Calculated properties

At the PBEsol level, tetragonal ordered GaP0.25As0.75 in I-42m shows a ΔE_f of -0.34 eV/atom. According to HSE06, orthorhombic RbSnH in Ama2 has a ΔE_f of -0.18 eV/atom. According to BEEF-vdW, SiSSe in P21/c has a ΔE_f of -0.58 eV/atom. At the PET-MAD-S 1.6 (machine-learned potential) level, tetragonal W3GeSi2 in P4/mmm shows a ΔE_f of 0.17 eV/atom. According to MACE-MPA-0 (machine-learned potential), hexagonal Ca3IrAl3Si2 in P-62m has a ΔE_f of -0.58 eV/atom. At the PBEsol level, triclinic ordered Mg0.5Cd0.5Se0.5Te0.25S0.25 in P1 shows a ΔE_f of -0.84 eV/atom. At the OFR2 level, NbPtCu2 in P4/mmm shows a ΔE_f of -0.01 eV/atom. According to r2SCAN, cubic K4AuCl3 in Pm-3m has a ΔE_f of -1.72 eV/atom. According to r2SCAN, rhombohedral SrBi2In2O7 in R32 has a ΔE_f of -1.67 eV/atom. At the PBEsol level, monoclinic ordered Cd0.5Zn0.5Se0.25Te0.75 in Cm shows a ΔE_f of -0.43 eV/atom. According to PBEsol, rhombohedral lead hafnate in R-3 has a ΔE_f of -2.53 eV/atom. At the vdW-DF3-opt1 level, hexagonal TiCuAl in P63/mmc shows a ΔE_f of -0.32 eV/atom.